DD-RSH-CAM run on tetragonal B3As2Sb (No. 119), -1% (001) biaxial strain finished: computed E_g (direct) = 1.564 eV
r2SCAN+SOC run on orthorhombic Sc2ZnAl (No. 65) finished: N(E) within ~0.4 eV of E_F = 0.571 states/eV per atom
HSE06 hybrid DFT run on tetragonal ordered BiOCl0.5Br0.5 (No. 99) (remark: doubtful: it relaxed to a cell whose proportions differ from the given one's by over 8%) finished: computed bandgap = 3.43 eV
HSE06 hybrid DFT run on CaCu2Te2 (P-3m1) (remark: without LO-TO splitting) finished: top zone-centre optical mode = 195 cm^-1